First-principles data

## NbPd5Cu2 (I4/mmm)
r²SCAN results
volume per atom: 14.3 Å³/atom

## La8Ge3SbTe4 (R-3m)
r2SCAN+rVV10 results
density of states at the Fermi energy: 0.20 per eV per atom